Computed values

With DFT-r2SCAN, we obtain for the lithium nickel ruthenium silicide Li<sub>2</sub>NiRu<sub>3</sub>Si<sub>2</sub> (R-3m) an enthalpy of formation of -0.31 eV atom⁻¹.

Calculations on the potassium gold telluride KAuTe (Cmcm) (temperature: 600, doping: 20) with scattering in proportion to the density of states in r2SCAN with spin-orbit coupling yield an n-type Seebeck coefficient S (n = 10²⁰ cm⁻³, T = 600 K, scattering rate ∝ DOS) of -92 μV/K and a p-type Seebeck coefficient S (10²⁰ cm⁻³, 600 K, DOS-proportional scattering) of 77 μV/K.

Calculations on the cesium niobium sulfide CsNb<sub>9</sub>S<sub>18</sub> (P-6m2) with DFT-r2SCAN yield a calculated band gap of 0.06 eV.

Calculations on the potassium sodium copper oxide KNa<sub>2</sub>CuO<sub>2</sub> (I4mm) with r2SCAN+rVV10 yield a net magnetic moment μ of 0.00 μ_B/atom.

With Boltzmann equation in PET-MAD, on a structure that the potential relaxed and DFT didn't, we obtain for Hf<sub>2</sub>N<sub>2</sub>S (P-3m1) (temperature: 300) an average lattice thermal conductivity at 300 K from the Boltzmann transport equation with a machine-learned potential of 12.15 W m-1 K-1, a largest principal value of the lattice thermal conductivity tensor at 300 K (machine learning interatomic potential, phonon BTE) of 14.26 W m-1 K-1, a smallest eigenvalue of κ<sub>lat</sub> (ML potential, phonon BTE, T = 300 K) of 7.94 W m-1 K-1, a κ<sub>ph</sub> anisotropy ratio (max/min, 300 K, MLFF + BTE) of 1.80, an average lattice thermal conductivity without isotope scattering at 300 K from the Boltzmann transport equation with a machine-learned interatomic potential of 12.28 W m-1 K-1 and an average phonon linewidth as a percentage of frequency at 300 K from a BTE calculation with a machine learning potential (MLP) of 1.1 %.

With rev-vdW-DF2, we obtain for the bismuth cadmium iodide BiCdI<sub>2</sub> (R-3m) an enthalpy of formation of -0.40 eV atom⁻¹.

With r2SCAN, averaged at 300 K, we obtain for K2AgAsCl6 (Fm-3m) an avg. m<sub>h</sub>* of 0.432 m₀.

With DFT-r2SCAN, we obtain for Ba2ZrTiO6 (Amm2) an enthalpy of formation of -3.50 eV atom⁻¹.

With r2SCAN+rVV10, we obtain for holmium thiophosphate (I4<sub>1</sub>/acd) an atomic volume of 22.2 A^3/atom.

Calculations on Sr<sub>2</sub>ClF<sub>3</sub> (P-3m1) with DFT-HSE06 yield a calculated smallest direct band-gap energy E<sub>g</sub>,dir of 7.57 eV.

Calculations on strontium squarate (P4/m) with r2SCAN+rVV10 yield a lowest optical phonon frequency of 89 cm^-1, a highest optical phonon frequency for q → 0 including the nonanalytic term of 1841 cm^-1, a summed width of the hyperbolic frequency windows of 282 cm^-1 and an ω<sub>min</sub> of the polar optical modes of 143 cm^-1.

Calculations on beryllium oxide (Pbam) with DFT-HSE06 yield a calculated band gap of 9.35 eV. When BeO (wurtzite, P63mc) is measured, the band gap is 10.5 eV (approximate value).

With a learned potential, on a structure that the potential relaxed and DFT didn't, we obtain for the lithium magnesium tungsten nitride Li<sub>4</sub>MgWN<sub>4</sub> (Pmmn) a MLIP-relaxed volume (no DFT relaxation) of 11.02 A^3/atom, a MLFF formation energy E<sub>form</sub> of the MLFF-optimised structure without DFT re-optimisation of -0.832 eV atom⁻¹ and a MLP-predicted formation energy with respect to competing phases for a structure relaxed by the MLP only, without DFT of 23 meV/atom.

With DFT-HSE06, we obtain for ThHgSbP (P3m1) a calculated band gap of 0.95 eV.

With r2SCAN, of the electrons alone, at long wavelengths, we obtain for Sr<sub>2</sub>K<sub>4</sub>Sb<sub>2</sub>O (I4/mmm) an index of refraction of 2.453 and an optical birefringence of 0.199.

Calculations on the rubidium copper antimonide Rb<sub>2</sub>CuSb (Cmcm) with DFT-HSE06 yield a net magnetic moment μ of 0.00 μ_B/atom.

Calculations on the cesium bismuth oxide CsBiO<sub>2</sub> (C2/c) with G0W0 with spin-orbit coupling yield a calculated band gap of 3.90 eV.

Calculations on the potassium zinc antimonide KZnSb (P6<sub>3</sub>/mmc) with r2SCAN+rVV10 yield an enthalpy of formation of -0.50 eV atom⁻¹.

Calculations on Li<sub>2</sub>Ge<sub>4</sub>O<sub>9</sub> (Pca2<sub>1</sub>) with DFT-r2SCAN yield a maximum eigenvalue of the hole effective-mass tensor of 9.04 m₀, a separation ΔE between the top valence band and the next lower band at the hole band edge of 0.08 eV, a smallest splitting between the lowest and next conduction bands near the conduction band minimum of 0.57 eV, a minimum energy spacing between the highest and second-highest valence bands near the band edge of 0.00 eV, an energy of the lowest opposite-spin conduction state above the conduction band minimum of 0.00 eV and an energy separation between the VBM and the opposite-spin valence band edge of 0.00 eV.

Calculations on the strontium gallium niobium oxide Sr<sub>2</sub>GaNbO<sub>6</sub> (R-3) with r2SCAN+rVV10 yield an enthalpy of formation of -3.05 eV atom⁻¹.

With DFT-r2SCAN, we obtain for the Sc-Zr-Co-Pt compound ScZrCoPt (F-43m) a highest magnetic moment on any atom of 1.68 μ_B, a J<sub>s</sub> of 0.00 T, an unsigned degree of spin polarisation at E<sub>F</sub> of 0.0 % and an energy advantage of parallel spin alignment over the best alternative arrangement of -22 meV per magnetic atom.

Calculations on the K-Na-Au compound KNa<sub>4</sub>Au (P4/mmm) with DFT-r2SCAN yield a net magnetic moment μ of 0.00 μ_B/atom.

Calculations on Rb2Te (P63/mmc) with a fit to the RPA's screening (on r2SCAN's bands) yield an inverse screening radius of 1.11 Å⁻¹.

With r2SCAN+rVV10, we obtain for lithium tetrafluoroaluminate (Cccm) a net magnetic moment μ of 0.00 μ_B/atom.